First-principles data

Task: estimate the PBE+D3 result for sulfur on the carbon site ($\mathrm{S_{C}}$) (site 3 of 5) in monoclinic Si$_{6}$C$_{5}$Ge (space group Cm) (1 in 15).
Answer: electronic DOS in a window of about ±0.4 eV centered on the Fermi energy 0.147 states/eV per atom

Q: What does optB88-vdW give for triclinic Mg$_{4}$Ge$_{2}$SnSiN$_{8}$ (space group P1)?
A: The average volume per atom is 12.5 Å3/atom.

Q: What does r²SCAN+rVV10 give for monoclinic WMoSeTe$_{3}$ (space group Pm)?
A: The CBM effective mass is 0.53 m0.

Q: What does DFT-PBE give for antimony on the silicon site ($\mathrm{Sb_{Si}}$) in tetragonal zinc orthosilicate (space group I-42d) (1 in 4) (remark: doubtful)?
A: The net μ$_{spin}$ per cell is 0.467 μ_B and the largest atomic spin magnetic moment is 0.077 μ_B.